Computed values

[HSE06 on r2SCAN geometries] gallium zinc oxide (amorphous, 1 Ga per 2 Zn), O atom (bonded to 2 Ga and 1 Zn; to 2 Ga and 2 Zn without the defect; 2.34 Å from the defect) at an O vacancy holding two H (charge 0; as two H on metals; the missing O was bonded to 1 Ga and 3 Zn; nearest metals Zn at 1.6 Å, Ga at 1.9 Å, Zn at 1.9 Å, Zn at 3.0 Å and Zn at 3.2 Å) (remark: such values missed their lab check; a learned potential made the glass; the sign means little, as η is near 1): nuclear quadrupole coupling constant C_Q of ¹⁷O = 5.37 MHz
[HSE06 on r2SCAN geometries] amorphous form of InGaZnO4, O atom (bonded to 3 In and 1 Ga; 3.34 Å from the defect) at an O vacancy (charge +2; the missing O was bonded to 1 In, 2 Ga and 1 Zn; nearest metals Ga at 2.3 Å, In at 2.4 Å, Ga at 2.5 Å, Ga at 2.8 Å and Zn at 2.9 Å) (remark: such values missed their lab check; a learned potential made the glass): nuclear quadrupole coupling constant C_Q of ¹⁷O = 2.48 MHz
[LAK on r2SCAN geometries] amorphous In-Ga-Zn oxide (In:Ga:Zn = 4:2:3), O atom (bonded to 2 In, 1 Ga and 1 Zn at 1.94 to 2.20 Å), defect-free, quenched sample 4 (remark: such values missed their lab check; a learned potential made the glass): nuclear quadrupole coupling constant C_Q of ¹⁷O = 1.36 MHz
[HSE06 on r2SCAN geometries] amorphous In-Ga-Zn-O (In:Ga:Zn = 2:1:2), O atom (bonded to 1 In and 3 Zn at 1.98 to 2.11 Å), defect-free, melt-quenched sample 4 (remark: such values missed their lab check; a learned potential made the glass): nuclear quadrupole coupling constant C_Q of ¹⁷O = -4.14 MHz
[r2SCAN meta-GGA] indium zinc oxide (amorphous, 1 In per 3 Zn), O atom (bonded to 1 In and 3 Zn at 2.02 to 2.17 Å) (the higher in coupling of 2 such), defect-free, melt-quenched sample 4 (remark: such values missed their lab check; a learned potential made the glass): nuclear quadrupole coupling constant C_Q of ¹⁷O = 3.31 MHz, EFG asymmetry parameter η = 0.42
[r2SCAN meta-GGA] amorphous In-Zn oxide (In:Zn = 1:1), O atom (bonded to 2 In and 2 Zn; 2.65 Å from the defect) at an O vacancy holding one H (charge -1; as H on metal; the missing O was bonded to 2 In and 1 Zn; nearest metals In at 1.6 Å, In at 1.8 Å, Zn at 2.3 Å, In at 3.2 Å and In at 3.3 Å) (remark: such values missed their lab check; a learned potential made the glass; the structure isn't a minimum in HSE06; it may ionize in a larger cell; metals trap two of the electrons, and in HSE06 such forms are almost never as stable as charge +1): nuclear quadrupole coupling constant C_Q of ¹⁷O = -1.08 MHz, EFG asymmetry parameter η = 0.54
[HSE06 on r2SCAN geometries] amorphous In-Ga-Zn-O (In:Ga:Zn = 2:1:1), O atom (bonded to 3 In and 1 Ga at 1.89 to 2.24 Å), defect-free, melt-quenched sample 5 (remark: such values missed their lab check; a learned potential made the glass): nuclear quadrupole coupling constant C_Q of ¹⁷O = -3.33 MHz
[LAK on r2SCAN geometries] amorphous In-Ga-Zn oxide (In:Ga:Zn = 3:2:1), O atom (bonded to 2 In and 1 Ga; to 3 In and 1 Ga without the defect; 2.65 Å from the defect) at an O vacancy (charge +2; the missing O was bonded to 3 In and 1 Ga; nearest metals Ga at 2.1 Å, In at 2.3 Å, In at 2.4 Å, In at 2.8 Å and Zn at 2.9 Å) (remark: such values missed their lab check; a learned potential made the glass; includes a lasting rearrangement of the glass): nuclear quadrupole coupling constant C_Q of ¹⁷O = 4.60 MHz
[r2SCAN meta-GGA] amorphous In-Ga-Zn-O (In:Ga:Zn = 1:1:2), O atom (bonded to 1 Ga and 3 Zn; 3.40 Å from the defect) at an O vacancy holding one H (charge +1; as H on metal; the missing O was bonded to 1 In and 2 Zn; nearest metals Zn at 1.8 Å, Zn at 1.9 Å, In at 2.8 Å, Zn at 2.8 Å and Zn at 3.3 Å) (remark: such values missed their lab check; a learned potential made the glass; the sign means little, as η is near 1): nuclear quadrupole coupling constant C_Q of ¹⁷O = 2.92 MHz, EFG asymmetry parameter η = 0.98
[LAK on r2SCAN geometries] amorphous In-Ga-Zn oxide (In:Ga:Zn = 1:3:2), O atom (bonded to 1 In, 1 Ga and 1 Zn at 1.84 to 2.22 Å), defect-free, quenched sample 3 (remark: such values missed their lab check; a learned potential made the glass): nuclear quadrupole coupling constant C_Q of ¹⁷O = 4.66 MHz
[LAK on r2SCAN geometries] indium gallium oxide (amorphous, 1 In per 5 Ga), O atom (bonded to 3 Ga; 2.35 Å from the defect) at an O vacancy holding one H (charge +1; as H on metal; the missing O was bonded to 3 Ga; nearest metals Ga at 2.0 Å, Ga at 2.2 Å, Ga at 2.7 Å, Ga at 3.0 Å and Ga at 3.3 Å) (remark: such values missed their lab check; a learned potential made the glass; includes a lasting rearrangement of the glass): nuclear quadrupole coupling constant C_Q of ¹⁷O = 6.76 MHz
[r2SCAN meta-GGA] indium zinc oxide (amorphous, 2 In per 1 Zn), O atom (bonded to 3 In; 3.40 Å from the defect) at interstitial H (charge +1; as a hydroxyl; nearest metals Zn at 2.3 Å, In at 2.6 Å, In at 2.7 Å, In at 2.8 Å and In at 2.8 Å) (remark: such values missed their lab check; a learned potential made the glass): nuclear quadrupole coupling constant C_Q of ¹⁷O = 4.82 MHz, EFG asymmetry parameter η = 0.61
[r2SCAN meta-GGA] amorphous form of In2O3, O atom (bonded to 4 In; to 3 In without the defect; 3.08 Å from the defect) at interstitial H (charge -1; as a hydroxyl; nearest metals In at 2.3 Å, In at 2.6 Å, In at 2.7 Å, In at 2.8 Å and In at 3.0 Å) (remark: such values missed their lab check; a learned potential made the glass; it may ionize in a larger cell; metals trap two of the electrons, and in HSE06 such forms are almost never as stable as charge +1; includes a lasting rearrangement of the glass): nuclear quadrupole coupling constant C_Q of ¹⁷O = 3.77 MHz, EFG asymmetry parameter η = 0.87
[HSE06 on r2SCAN geometries] amorphous In-Ga-Zn-O (In:Ga:Zn = 3:1:1), O atom (bonded to 2 In, 1 Ga and 1 Zn; 2.84 Å from the defect) at interstitial H (charge -1; as H on metal; nearest metals In at 1.8 Å, Ga at 1.9 Å, In at 2.8 Å, In at 3.0 Å and In at 3.2 Å) (remark: such values missed their lab check; a learned potential made the glass; usually not the lowest form at this charge): nuclear quadrupole coupling constant C_Q of ¹⁷O = -2.48 MHz
[LAK on r2SCAN geometries] amorphous form of Ga2O3, O atom (bonded to 3 Ga; 2.46 Å from the defect) at interstitial H (charge -1; as H on metal; nearest metals Ga at 1.5 Å, Ga at 2.3 Å, Ga at 3.0 Å, Ga at 3.4 Å and Ga at 3.5 Å) (remark: such values missed their lab check; a learned potential made the glass; usually not the lowest form at this charge; includes a lasting rearrangement of the glass): nuclear quadrupole coupling constant C_Q of ¹⁷O = 4.53 MHz
[HSE06 on r2SCAN geometries] amorphous In-Ga-Zn-O (In:Ga:Zn = 1:1:4), O atom (bonded to 1 Ga and 2 Zn; to 1 Ga and 3 Zn without the defect; 3.00 Å from the defect) at an O vacancy holding one H (charge +1; as H on metal; the missing O was bonded to 1 Ga and 2 Zn; nearest metals Zn at 1.9 Å, Ga at 1.9 Å, Zn at 2.3 Å, Zn at 3.5 Å and In at 3.6 Å) (remark: such values missed their lab check; a learned potential made the glass): nuclear quadrupole coupling constant C_Q of ¹⁷O = 2.53 MHz
[LAK on r2SCAN geometries] gallium zinc oxide (amorphous, 2 Ga per 1 Zn), O atom (bonded to 3 Ga; 2.65 Å from the defect) at an O vacancy (charge +2; the missing O was bonded to 2 Ga and 2 Zn; nearest metals Ga at 1.8 Å, Zn at 2.3 Å, Zn at 2.6 Å, Ga at 2.6 Å and Zn at 3.0 Å) (remark: such values missed their lab check; a learned potential made the glass; includes a lasting rearrangement of the glass): nuclear quadrupole coupling constant C_Q of ¹⁷O = 6.25 MHz
[r2SCAN meta-GGA] amorphous In-Ga-Zn oxide (In:Ga:Zn = 10:1:1), O atom (bonded to 2 In, 1 Ga and 1 Zn; 3.18 Å from the defect) at interstitial H (charge -1; as H on metal; nearest metals In at 1.8 Å, In at 2.0 Å, Ga at 3.2 Å, In at 3.3 Å and Zn at 3.5 Å) (remark: such values missed their lab check; a learned potential made the glass; usually not the lowest form at this charge): nuclear quadrupole coupling constant C_Q of ¹⁷O = 3.10 MHz, EFG asymmetry parameter η = 0.57
[LAK on r2SCAN geometries] amorphous In-Ga-Zn-O (In:Ga:Zn = 1:4:1), O atom (bonded to 2 In and 1 Ga at 1.89 to 2.16 Å), defect-free, melt-quenched sample 2 (remark: such values missed their lab check; a learned potential made the glass): nuclear quadrupole coupling constant C_Q of ¹⁷O = 4.95 MHz
[HSE06 on r2SCAN geometries] amorphous Ga-Zn oxide (Ga:Zn = 5:1), O atom (bonded to 2 Ga and 1 Zn; 2.48 Å from the defect) at interstitial H (charge -1; as a hydroxyl; nearest metals Ga at 2.3 Å, Ga at 2.4 Å, Ga at 2.4 Å, Ga at 2.9 Å and Ga at 3.0 Å) (remark: such values missed their lab check; a learned potential made the glass; metals trap two of the electrons, and in HSE06 such forms are almost never as stable as charge +1): nuclear quadrupole coupling constant C_Q of ¹⁷O = 5.30 MHz
[LAK on r2SCAN geometries] amorphous In-Ga-Zn-O (In:Ga:Zn = 1:3:6), O atom (bonded to 2 Ga and 1 Zn at 1.84 to 1.95 Å), defect-free, melt-quenched sample 2 (remark: such values missed their lab check; a learned potential made the glass): nuclear quadrupole coupling constant C_Q of ¹⁷O = 4.45 MHz
[r2SCAN meta-GGA] amorphous In-Ga-Zn-O (In:Ga:Zn = 2:3:1), O atom (bonded to 1 In and 2 Ga; 2.69 Å from the defect) at an O vacancy holding two H (charge 0; as two H on metals; the missing O was bonded to 2 In, 1 Ga and 1 Zn; nearest metals In at 1.8 Å, Ga at 2.1 Å, Zn at 2.4 Å, In at 2.4 Å and In at 3.4 Å) (remark: such values missed their lab check; a learned potential made the glass): nuclear quadrupole coupling constant C_Q of ¹⁷O = 4.93 MHz, EFG asymmetry parameter η = 0.29
[LAK on r2SCAN geometries] amorphous In-Ga-Zn-O (In:Ga:Zn = 3:1:2), O atom (bonded to 3 In at 2.05 to 2.08 Å), defect-free, melt-quenched sample 2 (remark: such values missed their lab check; a learned potential made the glass): nuclear quadrupole coupling constant C_Q of ¹⁷O = 4.03 MHz
[LAK on r2SCAN geometries] indium gallium oxide (amorphous, 3 In per 1 Ga), O atom (bonded to 3 In and 1 Ga; 3.87 Å from the defect) at interstitial H (charge +1; as a hydroxyl; nearest metals In at 2.6 Å, In at 2.7 Å, In at 2.8 Å, Ga at 2.9 Å and In at 3.5 Å) (remark: such values missed their lab check; a learned potential made the glass): nuclear quadrupole coupling constant C_Q of ¹⁷O = -2.80 MHz